Simulation summary

compound; symmetry; system; theory; remark; result
2H-WSe2; P63/mmc; Si on Se's site, with the pure elements as reservoirs; HSE06 hybrid DFT; not checked against measurements; "defect formation energy at mid-gap 2.84 eV; equilibrium charge state for a mid-gap Fermi level -1 e; E_form at the VBM (q = 0) 3.03 eV; E_form at the VBM (q = -1) 3.60 eV; E_form at the VBM (q = -2) 4.96 eV"
isolated system of one neutral silicon atom and one neutral chromium atom; -; stationary Cr atom bombarded by Si at the stated lab energy, classical treatment, repulsive wall only, lowest state found; scalar-relativistic r2SCAN; not checked against measurements; "−(1/N)(dE/dx)_n at E = 154 eV 213 eV Å²; −(1/N)(dE/dx)_n at E = 462 eV 379 eV Å²; −(1/N)(dE/dx)_n at E = 1540 eV 579 eV Å²; −(1/N)(dE/dx)_n at E = 4620 eV 781 eV Å²"
gas-phase reaction SnH3(NHMe) → SnH2 + MeNH2; -; -; CCSD(T)//PBE0-D3(BJ); not checked against measurements; HTS − H_reactants at 298 K, single step 191.2 kJ mol⁻¹
H interstitial in amorphous In₂O₃; -; 180-atom model no. 7; HSE06 hybrid DFT; "a learned potential made the glass; not checked against measurements; the RPA puts such levels lower in energy; corrected for the glass's own relaxation"; "Ec − E(+1/-1) between the ground-state sites of the two charge states (q = -1: hydride only) -1.38 eV; trap depth below EC of the (+1/-1) level, with the energetically preferred site taken for each charge -0.92 eV"
OH-terminated α-cristobalite SiO₂(101) bearing 4.9 single Si–OH groups per square nanometer; -; "surface O atom (bonded to H and Si, and to B of the adsorbate; donating an H bond to O; level with the adsorbate-free surface's top heavy atom) beside intact adsorbed BF3, θ = 0.61 nm⁻²"; PBEsol ΔSCF on r2SCAN+rVV10 geometries; its lab check passed, but had no case like this; "O 1s binding energy (referenced to the vacuum level of the adsorbate-free surface, calibrated to one measured line) 540.12 eV; EB(O 1s) − EB(substrate O 1s) 2.18 eV"
intermediate in the aqueous cleavage of the Ge-O bond of Ge(OH)3-OSiH3 (a cluster model of SiGe's oxide) by HO2⁻ (keeping its O-O bond); -; "3 further explicit waters, etchant at 1 mol/L, associative path; at this point: adduct"; ωB97M-V/SMD//B3LYP-D4; -; "Wiberg bond index of the Ge–O bond to the leaving group 0.58; intrinsic atomic orbital partial charge on the central germanium atom 1.71 e; IAO partial charge of the leaving oxygen atom -1.02 e"
initially bare Cu(111), after adsorbing 18.2 Cl per nm²; -; reaction HCl(g) → Cl(surface) + 1/2 H2(g), 0.66 nm² cell; r2SCAN+rVV10; "this method missed its lab check; a rebuilt layer, which a real surface needn't reach; r2SCAN+rVV10's magnetism here may be an artefact"; avg. reaction energy, zero to current coverage -0.57 eV
amorphous mixed oxide of indium, gallium and zinc in the atomic proportions 2:1:1; -; "O atom (bonded to 1 In, 1 Ga and 1 Zn; 3.03 Å from the defect) at an O vacancy (charge +2; the missing O was bonded to 2 In and 1 Ga; nearest metals In at 2.2 Å, Ga at 2.9 Å, Zn at 3.2 Å, In at 3.4 Å and Ga at 3.8 Å)"; r2SCAN meta-GGA; "such values missed their lab check; a learned potential made the glass"; "¹⁷O quadrupolar coupling constant C_Q -4.05 MHz; quadrupolar asymmetry parameter ηQ 0.46"
O_i in a-In-Ga-Zn-O (In:Ga:Zn = 5:1:3); -; mean over sites, EF = Ec, versus ½O₂; HSE06 hybrid DFT; "a learned potential made the glass; not checked against measurements, and a related check on crystals missed"; "formation energy at charge 0 0.88 eV; formation energy at charge -2 -0.53 eV"
freestanding (111)-oriented ZrO₂ thin film 5 cation layers thick, cut from the ferroelectric orthorhombic Pca2_1 phase; -; 4 adsorbed H₂O per face in a 46 Å² cell, negative face given 1 H⁺ taken from the positive face, polar direction c; one-shot HSE06 on r2SCAN+rVV10 orbitals and geometries; "not checked against measurements; some molecules are loosely bound and turn easily; sensitive to the arrangement of H"; IE shift vs. bare film (from bulk Ev, avg. of both faces) -1.61 eV
Mo(110) with 0.9 Cl/nm² on the terrace; -; etch step *Mo + *Cl → MoCl(g) (the Mo is an adatom, and takes Cl from the terrace), surface area of 1.12 nm² per cell; rev-vdW-DF2//r2SCAN+rVV10; "not checked against measurements; a higher saddle may lie on the way; the open-shell product is less sure"; overall activation energy with desorption included, taken as the largest climb from any state to a later one 6.10 eV
complexation equilibrium [Pd(H₂O)₄]²⁺ + C₂O₄²⁻ ⇌ [Pd(C₂O₄)(H₂O)₂] + 2 H₂O in water; -; ligand, in any protonation state: oxalate; LC-ωPBE-D3(BJ)/SMD//B3LYP-D4 with no outer waters; "the same calculation in ωB97M-V/SMD missed its lab check; the method's mean absolute error on like measurements is 8.8 log units"; log10 of the stability constant at 25 °C 24.9
unmodified HfO₂(1̄11) in the monoclinic phase; -; ordered monolayer of the sulfonic acid C4H10O3S (R-SO3H → RSO3* + H*, R = butyl, H* on a surface anion); rev-vdW-DF2; this kind of calculation missed its lab check; energetically most favourable coverage on a per-molecule basis, of 2.29 and 4.58 2.29 molecules/nm²
free-standing (110) slab of tetragonal (P42/nmc) Hf₀.₅Zr₀.₅O₂ with 6 cation layers; -; cations ordered in alternating Hf and Zr planes, 1 HCl added to each face of the 26 Å² surface cell, Miller indices for a 3.6 × 3.6 × 5.2 Å cell; r2SCAN+rVV10; "not checked against measurements; it may have no barrier to the lower form; only metastable"; "effective coordination number (ECN) in cation layer 1 from the surface, top and bottom averaged 6.1; effective coordination number (ECN) in cation layer 2 from the surface, top and bottom averaged 6.4; effective coordination number (ECN) in cation layer 3 from the surface, top and bottom averaged 6.7"
reaction 1/3 Ru3(CO)12(g) → Ru(s) + 4 CO(g); -; -; ωB97M-V with measured sublimation enthalpies; this method missed its lab check; reaction enthalpy at 298 K 1.38 eV
Sb single atom on pristine 1T-phase PtSe₂ monolayer, free-standing; -; -; HSE06+rVV10 on r2SCAN+rVV10 geometries; "the same calculation in r2SCAN+rVV10 missed its lab check; may not be converged; a lower state that displaces an atom of the sheet isn't counted"; Eb at the lowest-energy site, relative to the free atom (positive = bound) 1.22 eV
pseudomorphic Hf film on the bare MgO(100) surface; -; film thickness 1 ML; r2SCAN+rVV10; -; "work function Φ 4.13 eV; minimum first-layer–substrate O distance 2.27 Å; abs(ms) per atom in the topmost layer, Hirshfeld partitioning 1.20 Bohr magnetons; d-band center of the topmost atomic layer (EF = 0) 1.35 eV"
NH₂/NH-terminated amorphous Si₃N₄ (4.3 NH₂/nm², 4.3 NH/nm²); -; "reaction RuO4 → RuO4* (in which the surface's Si-N bond parts) at a full inhibitor layer of acetylacetone (enol) (bound by Hacac + NH2* → C5H7O2* + NH3; 3.4 per nm²), surface cell area 1.16 nm², p = 10 Pa"; transition-state theory on rev-vdW-DF2//r2SCAN+rVV10; "not checked against measurements; from a constrained structure, not a true saddle; its edge-sharing tetrahedra may be unusually reactive; one patch of a glass that a learned potential made; the final products' energy is unknown; the slab has a lower form; with estimated vibrations"; "log₁₀ of the net reaction rate per surface site (s⁻¹) at 150 °C, side reactions ignored -31.6; log₁₀ of the net reaction rate per surface site (s⁻¹) at 250 °C, side reactions ignored -25.4; log₁₀ of the net reaction rate per surface site (s⁻¹) at 350 °C, side reactions ignored -21.2"
gaseous ReO3Me; -; name: methyltrioxorhenium; ωB97M-V without VV10//ωB97X-D3(BJ); not checked against measurements; static electronic polarizability (αxx + αyy + αzz)/3 8.71 Å^3
interstitial O₂ molecule in a-InZnO with In:Zn = 1:1; -; at a site beside a void where it rests at charge 0 as a triplet O2 molecule, with O bonded to In at 2.60 Å, and O bonded to Zn at 2.29 Å, Zn at 2.40 Å, Fermi level at the conduction band minimum, against O2 gas; HSE06 hybrid DFT; "a learned potential made the glass; not checked against measurements, and a related check on crystals missed; without dispersion; one site in one model"; "formation energy at charge 0 1.95 eV; formation energy at charge -2 1.03 eV"
CuCl₂(001); -; reaction Cu(PMe3)* + 2 Cl* → Cu vacancy + CuCl2(PMe3)(g) at a top Cu atom (originally bonded to 4 Cl), surface area of 1.67 nm² per cell; RPBE//r2SCAN+rVV10; "not checked against measurements; a lower magnetic state may exist; a state may be metastable; its electronic state is in doubt"; energy change on desorption of the etch product 0.07 eV
amorphous In-Ga oxide (In:Ga = 1:1); -; "In atom (bonded to 5 O; 2.78 Å from the defect) at an O vacancy holding two H (charge +2; as one H on metal and a hydroxyl; the missing O was bonded to 2 In and 1 Ga; nearest metals Ga at 1.9 Å, In at 2.3 Å, In at 2.3 Å, Ga at 3.6 Å and In at 3.7 Å)"; HSE06 on r2SCAN geometries; "such values missed their lab check, which had only other elements; a learned potential made the glass"; ¹¹⁵In quadrupole coupling C_Q (eQV_zz/h) 213 MHz
RuAl (ruthenium aluminide); Pm3̄m, no. 221; substitutional Li on the Ru site (Li_Ru); r2SCAN meta-GGA; not checked against measurements; defect formation energy of dissolved Li, chemical potentials fixed by bulk Li and bulk Ru 0.55 eV
4H-silicon carbide; P6₃mc, no. 186; substitutional O on the C site (O_C), 4H structure, h site of the C sublattice, defect charge +2, 1 × 10^20 defects per cm³, scattering by free carriers omitted; HSE06 (partly with r2SCAN force constants) + T-matrix and Boltzmann transport; "the same calculation in r2SCAN missed its lab check on dopants that give free carriers; the defect's scattering is probably a little low"; "average inverse relaxation time for phonon-defect scattering at 2 THz (force-constant change ΔK only) 0.15 ns⁻¹; average inverse relaxation time for phonon-defect scattering at 3 THz (force-constant change ΔK only) 1.0 ns⁻¹; average inverse relaxation time for phonon-defect scattering at 4 THz (force-constant change ΔK only) 5.2 ns⁻¹; average inverse relaxation time for phonon-defect scattering at 6 THz (force-constant change ΔK only) 190 ns⁻¹; average inverse relaxation time for phonon-defect scattering at 8 THz (force-constant change ΔK only) 65 ns⁻¹; average inverse relaxation time for phonon-defect scattering at 12 THz (force-constant change ΔK only) 94 ns⁻¹"
uncovered (111) face of rhodium; -; "surface Rh atom (bonded to 9 Rh, and to Cl and Nb of the adsorbate; 0.1 Å above the adsorbate-free surface's top heavy atom; one of 2 alike) beside reacted NbCl5 (split into Cl4Nb (on Rh) and Cl (on Rh)), θ = 1.01 nm⁻²"; r2SCAN ΔSCF on r2SCAN+rVV10 geometries; "its lab check passed, but had no case like this; other products may be lower"; "EB(Rh 3d5/2) (EF = 0, calibrated to one experimental line) 306.95 eV; EB(Rh 3d5/2) − EB(substrate Rh 3d5/2) -0.27 eV; initial-state part of BE(Rh 3d5/2) − BE(substrate Rh 3d5/2) -0.38 eV; core-hole screening contribution to the Rh 3d5/2 BE shift relative to the substrate signal 0.11 eV"
Si dangling bond (backed by two Si and one O) with added NH2 near the interface of HfO2/SiO2 on Si(001); -; 0.6 Å below the upper SiO₂/Si(001) interface (interface 1), in the Si; HSE06 hybrid DFT; "one site in one model; the site was built around H, so may be tight; a lower structure may be missing; not checked against measurements"; "passivation reaction energy (negative if exothermic) exchanging atoms with N2 molecules and H2 molecules (Fermi level at mid-gap of Si) -2.42 eV; ΔE_rxn for passivation (NH₃ in, 1/2 H₂ out, EF at Si midgap, neg. = exothermic) -1.31 eV"
CH₂CCH₂* + O* → CH₂CCH* + OH* on Ir(211); -; -; harmonic transition-state theory on optB88-vdW//rev-vdW-DF2; the same calculation in rev-vdW-DF2 missed its lab check on barriers; "log10 k_fwd (s⁻¹ per site, unit coverages) at 200 °C -3.9; log10 k_fwd (s⁻¹ per site, unit coverages) at 300 °C -0.8; log10 k_fwd (s⁻¹ per site, unit coverages) at 400 °C 1.4; log10 kb (s⁻¹ per site, unit coverages) at 300 °C -1.4"
C54 titanium disilicide; Fddd, no. 70; In–vacancy complex (In_Ti–V_Ti), in the energetically most favorable arrangement on its migration route; DFT (PBEsol); "a rival form or path lies close; not checked against measurements"; relaxation volume 6.5 Å^3
gaseous acetone; -; C atom (bonded to O and 2 C), molecule in isolation; r2SCAN ΔSCF on r2SCAN+rVV10 geometries; -; "C 1s core-electron binding energy (CEBE) relative to vacuum after calibration to a single measured line 293.70 eV; C 1s BE shift from C with 4 bonded H neighbors in CH₄ vapor 2.86 eV; initial-state term of ΔEB(C 1s) relative to C attached to 4 H in CH₄ gas 3.16 eV; final-state term of ΔBE(C 1s) vs. gas-phase CH₄ (reference C bonded to 4 H) -0.30 eV"
the reaction SiH2OCH(CH2N(CH3)2)(CH3)* → SiHOCH(CH2N(CH3)2)(CH3)* + H* on Si-terminated NiSi2(111); -; -; harmonic transition-state theory on optB88-vdW//rev-vdW-DF2; the same calculation in rev-vdW-DF2 missed its lab check on barriers; "decadic logarithm of the forward rate coefficient in s⁻¹ at 200 °C 2.9; decadic logarithm of the forward rate coefficient in s⁻¹ at 300 °C 4.7; decadic logarithm of the forward rate coefficient in s⁻¹ at 400 °C 6.0; log10 kb (s⁻¹ per site, unit coverages) at 300 °C 7.8"
isolated system of one neutral barium atom and one neutral hafnium atom; -; lowest-lying electronic state obtained; scalar-relativistic r2SCAN; -; "highest occupied molecular orbital energy at a separation of 1.5 Å -3.70 eV; highest occupied molecular orbital energy at a separation of 1.6 Å -3.25 eV; highest occupied molecular orbital energy at a separation of 1.8 Å -2.67 eV; highest occupied molecular orbital energy at a separation of 2 Å -2.77 eV; highest occupied molecular orbital energy at a separation of 2.2 Å -3.03 eV; highest occupied molecular orbital energy at a separation of 2.4 Å -2.81 eV"
monoclinic (P21/c) HfO2 with La on 6.25% of the cation sites, Ce on 3.12% of the cation sites and compensating vacancies on 1.56% of the O sites; -; stress-free, one quasi-random Hf29La2CeO63 cell; HSE06 hybrid DFT; not checked against measurements; computed bandgap energy (counting any defect levels) 3.73 eV